Computed values

PBEsol predicts that Si: silicon with 1 Cu and 2 H added, and 1 Si removed, in charge state −1, structure f87fcd has an energy relative to the initial configuration of 0.68 eV.